crystal	symmetry	system	theory	calculated band gap [eV]
Ge5N8Sn	R-3m	at a pressure of 8 GPa	DFT (PBE)	1.9